r2SCAN+rVV10 run on metal–ferroelectric–metal stack (P4mm PbZr0.5Ti0.5O3 (001) film, IrO2 (101) electrodes with O termination, short-circuited), 11 cation planes thick, ending in PbO, ordered alloy, rutile IrO2 strained to fit the film, single domain, at the interface that the polarization points toward (remark: not checked against measurements; the electrode is strained by up to 5.9%; an interface reacted) finished: areal density of contacts from the film's Pb to the electrode's O = 8.4 per nm², shortest length of contacts from the film's Pb to the electrode's O = 2.30 Å, mean length of contacts from the film's Pb to the electrode's O = 2.40 Å, areal density of contacts from the film's O to the electrode's Ir = 1.0 per nm², shortest length of contacts from the film's O to the electrode's Ir = 2.45 Å, mean length of contacts from the film's O to the electrode's Ir = 2.45 Å